Task: estimate the HSE result for Au on Dy's site in Dy2O3 (space group Ia-3) (on the 24d site with 6 O neighbours at a mean 2.28 Å) (remark: this charge state isn't settled).
Answer: Au–O nearest-neighbour bond length for charge +3 1.99 Å and Au off-site displacement, q = +3 0.81 Å